Calculated properties

Ti2NbV3N6 (space group R3); DFT (PBEsol); E_f: -1.33 eV atom⁻¹
Sr2AuZn (space group R3m); DFT (PBEsol); E_f: -0.45 eV atom⁻¹
SnB2TiS6 (space group R-3); DFT (PBEsol); E_f: -0.60 eV atom⁻¹
SrZrPt2 (space group P4/mmm); DFT-LDA; E_f: -0.91 eV atom⁻¹